DFT results

Q: What does HSE06 give for Sb replacing Se (Sb_Se) in MgAgSe₂O₆ (space group C2/m) (substituted fraction x = 1/6) (remark: doubtful: the average over energy may be far from the value at the Fermi level itself, and can even change the other way)?
A: The density of states within about 0.4 eV of the Fermi level is 0.018 states/eV per atom.

Q: What does r2SCAN+rVV10 give for Mn replacing Ir (Mn_Ir) in Ir₂NiGa (space group Fm3̄m) (substituted fraction x = 1/16)?
A: The density of states within about 0.4 eV of the Fermi level is 0.512 states/eV per atom, the spin polarisation near the Fermi level is -34.02 %, the net spin moment of the cell is 17.34 μB and the largest spin moment on one atom is 3.670 μB.

Task: estimate the PBEsol result for Y₅Ge₃ (space group P6₃/mcm).
Answer: density of states within about 0.4 eV of the Fermi level 0.643 states/eV per atom

Task: estimate the r2SCAN+SOC result for ordered Mg₇In₀.₅Ga₀.₅ (space group P4/mmm) (remark: doubtful).
Answer: density of states within about 0.4 eV of the Fermi level 0.347 states/eV per atom

Q: What does PBEsol give for neutral Ni on the Co site (Ni_Co) in FeCoPtNi (space group I4̄m2) (32 atoms per supercell)?
A: The density of states within about 0.4 eV of the Fermi level is 0.969 states/eV per atom, the spin polarisation near the Fermi level is -42.58 %, the net spin moment of the cell is 43.04 μB and the largest spin moment on one atom is 2.857 μB.

Task: estimate the HSE06+D3(BJ) result for a neutral vacant Se site (Va_Se) (site 1 of 4) in TaPt₂S₂Se₄ (space group P3m1) (36 atoms per supercell).
Answer: density of states within about 0.4 eV of the Fermi level 0.253 states/eV per atom

Q: What does r2SCAN give for a neutral vacant Ga site (Va_Ga) in LaRu₂Ga₂B (space group P4/mmm) (24 atoms per supercell)?
A: The density of states within about 0.4 eV of the Fermi level is 0.428 states/eV per atom.

Q: What does r2SCAN+SOC give for Mg₃Y₃IrAgCu (space group P3)?
A: The density of states within about 0.4 eV of the Fermi level is 0.708 states/eV per atom.